DFT results

CrO6SrTe (P312, No. 149)
functional: r²SCAN shifted to the HSE06 gap
direct absorption onset at α = 1 μm⁻¹: 2.93 eV
theoretical energy difference ΔE (absorption onset minus band gap): 0.01 eV
direct absorption onset at α = 10 μm⁻¹: 4.33 eV
linear absorption coefficient (direct transitions, 589 nm): 0.00 per μm
photovoltaic efficiency limit of a 0.5 μm film from direct optical transitions: 3.7 %